migration of Ti along a Σ3 [1-10](112) symmetric tilt grain boundary in fcc-Rh was studied in r2SCAN meta-GGA (remark: this method missed its lab check), where its energy of the substitutional Ti above the most stable state of Ti there equals 0.00 eV, its energy of the pair of substitutional Ti and a vacancy on Rh sites above the most stable state of Ti there equals 1.44 eV and its energy of the Ti interstitial or interstitialcy above the most stable state of Ti there equals 2.37 eV. An O atom (bonded to 2 Ga and 1 Zn; 3.39 Å from the defect) at interstitial H (charge +1; as a hydroxyl; nearest metals Ga at 2.4 Å, Zn at 2.4 Å, Ga at 3.0 Å, Zn at 3.1 Å and Zn at 3.5 Å) in a-Ga-Zn-O (cation ratio Ga:Zn = 1:1) was studied in r2SCAN meta-GGA (remark: not checked against measurements; a learned potential made the glass; without the cell's charged background, about 0.2 eV higher per unit of positive charge; with the core hole its sign may differ), where its initial-state O 1s binding-energy shift (relative to its element's mean in the defect-free film) equals 0.24 eV and its initial-state O 1s binding-energy shift (relative to the same atom without the defect) equals 0.11 eV. Within HSE06//r²SCAN+rVV10, a single Au adatom on monolayer h-BN under 1.5% of biaxial tension (remark: the same calculation in r2SCAN+rVV10 missed its lab check on barriers) is found to have a hopping diffusion barrier in the easiest direction of 0.028 eV. Within GGA-PBEsol, non-crystalline Mo36Si54N10 (quenched from the melt) (remark: a learned potential made the glass) is found to have a typical distance from N to the nearest N of 2.77 Å, a typical distance from N to the nearest Mo of 2.13 Å, a typical distance from N to the nearest Si of 1.77 Å, a typical distance from Mo to the nearest Mo of 2.84 Å, a typical distance from Mo to the nearest Si of 2.45 Å and a typical distance from Si to the nearest Si of 2.47 Å.